| Formula | Symmetry | Functional | Result |
|---|---|---|---|
| Sc4RuPd2In | No. 166 | DFT (r2SCAN) | minimum Sc–Ru interatomic distance 2.67 Å; minimum Sc–Pd interatomic distance 2.77 Å; minimum Sc–In interatomic distance 2.97 Å |
| ZnInGaTe2S2 | No. 5 | r2SCAN+rVV10 | minimum Ga–S interatomic distance 2.31 Å; minimum Zn–S interatomic distance 2.36 Å; minimum In–S interatomic distance 2.52 Å; minimum Ga–Te interatomic distance 2.59 Å |
| MgIrBr6 | No. 12 | r2SCAN+rVV10 | minimum Ir–Br interatomic distance 2.46 Å; minimum Mg–Br interatomic distance 2.63 Å |
| Pr2Nd2NBr2Cl3 | C2/m | r2SCAN+rVV10 | minimum Pr–N interatomic distance 2.47 Å; minimum Nd–N interatomic distance 2.54 Å; minimum Nd–Cl interatomic distance 2.82 Å; minimum Nd–Br interatomic distance 3.01 Å |
| Rb2LiCdBr5 | Cmc21 | r2SCAN+rVV10 | minimum Li–Br interatomic distance 2.43 Å; minimum Cd–Br interatomic distance 2.67 Å; minimum Rb–Br interatomic distance 3.31 Å |
| La6GeSb2S3 | C2/m | r2SCAN+rVV10 | minimum La–S interatomic distance 2.99 Å; minimum La–Ge interatomic distance 3.05 Å; minimum La–Sb interatomic distance 3.16 Å |
| Al3C | No. 166 | DFT (r2SCAN) | minimum Al–C interatomic distance 2.05 Å; shortest Al–Al bond length 2.73 Å |
| MgFe6Al6 | No. 71 | DFT (r2SCAN) | shortest Fe–Fe bond length 2.48 Å; minimum Fe–Al interatomic distance 2.52 Å; minimum Mg–Al interatomic distance 2.78 Å |
| SrPd(PO4)2 | No. 15 | DFT (r2SCAN) | minimum P–O interatomic distance 1.51 Å; minimum Pd–O interatomic distance 1.96 Å; minimum Sr–O interatomic distance 2.59 Å |
| CsHg2AuBr8 | No. 2 | r2SCAN+rVV10 | minimum Au–Br interatomic distance 2.46 Å; minimum Hg–Br interatomic distance 2.47 Å; minimum Cs–Br interatomic distance 3.54 Å |
| SrThS3 | No. 62 | r2SCAN+rVV10 | minimum Th–S interatomic distance 2.75 Å; minimum Sr–S interatomic distance 2.92 Å |
| Li4MnWO6 | No. 5 | r2SCAN+U | minimum W–O interatomic distance 1.92 Å; minimum Li–O interatomic distance 2.04 Å; minimum Mn–O interatomic distance 2.13 Å |
| Ba3Mg8Ag3 | No. 71 | DFT (r2SCAN) | minimum Mg–Ag interatomic distance 2.82 Å; minimum Ba–Ag interatomic distance 3.50 Å; minimum Ba–Mg interatomic distance 3.53 Å |
| Y3HfAl8 | No. 156 | DFT (r2SCAN) | shortest Al–Al bond length 2.66 Å; minimum Hf–Al interatomic distance 3.15 Å; minimum Y–Al interatomic distance 3.17 Å |
| Pd8AgAs2 | No. 12 | DFT (r2SCAN) | minimum Pd–As interatomic distance 2.40 Å; minimum Pd–Ag interatomic distance 2.69 Å |
| BiCuF6 | No. 12 | r2SCAN+U+rVV10 | minimum Cu–F interatomic distance 1.86 Å; minimum Bi–F interatomic distance 2.24 Å |